Simulation summary

- In4BAs2PSb2 (#8): optB88-vdW computed band gap 0.0 eV